First-principles data

When a Cl atom (in ClFH; bonded to H and F) of reacted ClF3 (split into ClF (on H) and 2 × F (on Ge)) on Ge(100)-(2×1) with the dangling bond of every dimer atom saturated by one H (0.78 nm⁻² coverage) is calculated with HSE06 ΔSCF on r²SCAN+rVV10 geometries (remark: other products may be lower; less sure, as electrons probably drifted into a level that the hole pulls down), the core-level Cl 2p3/2 binding energy (from the vacuum level of the adsorbate-free surface, calibrated to one measured line) is 204.07 eV.